Computed values

Formula	Case	Method	Remark	Reaction energy with the products still adsorbed, referenced to the separated reactants [eV]
clean TiN(100) surface	reaction Ru(tmm)(CO)3 → Ru(tmm)(CO)2* + CO* (Ru(tmm)(CO)3 = tricarbonyl(trimethylenemethane)ruthenium) at a full inhibitor layer of hexanethiol (bound by HexSH → C6H13S* + ½ H2; 5.6 per nm²), less one molecule per cell,, 1.78 nm² periodic slab model	optB88-vdW//r²SCAN+rVV10	not checked against measurements	1.47